Calculated properties

At the r²SCAN with semicore states level, an O atom (bonded to 3 In at 2.06 to 2.09 Å) in a-InGaZnO₄ model prepared by cooling at 3 K/ps (defect-free, melt-quenched sample 2) (remark: such values missed their lab check; a learned potential made the glass) shows a C_Q (e²qQ/h) of ¹⁷O of 4.46 MHz.